Calculated properties

Formula  Space group  System  Functional  Remark  Surface energy [J m⁻²]
Fe2P-type Pt₂Ge  P6̄2m  (112̄1) facet  DFT (r2SCAN)  -  1.22
CrB-type vanadium monoboride  -  (130) facet  DFT-PBEsol  -  4.26
Ge1 Nb4 Ni1  P4/mcc  (111) facet, ISPIN = 1  DFT (r2SCAN)  -  2.33
Os1 Ti5  Cmmm  (100) facet  DFT (r2SCAN)  -  2.20
Fe3 Sc1 Si2  P6/mmm  (101̄0) facet  DFT (r2SCAN)  -  2.17
Bi2 Ca1  Cmcm  (010) facet  r²SCAN+rVV10  -  0.54
N2 Zr3  R3̄c  (011̄2) facet  r²SCAN+rVV10  -  2.26
aluminum niobate  P2/c  (010) facet  DFT (r2SCAN)  -  1.11
silver perrhenate  I4₁/a  (112) facet  DFT (r2SCAN)  -  0.25
O6 Os1 Sr2 Ta1  C2/m  (112̄) facet  DFT (r2SCAN)  -  1.35
γ-nitrogen (N)  -  (110) facet  r²SCAN+rVV10  -  0.05
Cu9 In11 Se20  I4̄  (132) facet  r²SCAN+rVV10  may be polar  0.50